DFT results

2H-WSe2, substitutional Na on the W site (Na_W)
functional: hybrid DFT (HSE06)
distance from the Na atom to its nearest neighbour, Se (charge 0): 2.65 Å
displacement of the Na atom from the lattice site (charge 0): 0.05 Å
distance from the Na atom to its nearest neighbour, Se (charge -1): 2.64 Å
displacement of the Na atom from the lattice site (charge -1): 0.09 Å
distance from the Na atom to its nearest neighbour, Se (charge -2): 2.65 Å
displacement of the Na atom from the lattice site (charge -2): 0.04 Å

cristobalite-like GeSe2 (No. 122), substitutional Na on the Ge site (Na_Ge)
functional: DD-RSH-CAM
remark: this charge state isn't settled
distance from the Na atom to its nearest neighbour, Se (charge -1): 2.68 Å
displacement of the Na atom from the lattice site (charge -1): 1.91 Å
distance from the Na atom to its nearest neighbour, Se (charge -3): 2.73 Å
displacement of the Na atom from the lattice site (charge -3): 0.04 Å

GeAsSe (Pnna), interstitial Na
functional: hybrid DFT (HSE06)
distance from the Na atom to its nearest neighbour, Se (charge +1): 2.74 Å

orthorhombic Sb2Se3 (Pnma), Na on Sb's site, on the 4c site with 6 Se neighbours at a mean 2.95 Å
functional: r2SCAN+rVV10
distance from the Na atom to its nearest neighbour, Se (charge 0): 2.88 Å
displacement of the Na atom from the lattice site (charge 0): 0.57 Å
distance from the Na atom to its nearest neighbour, Se (charge -2): 2.89 Å
displacement of the Na atom from the lattice site (charge -2): 0.21 Å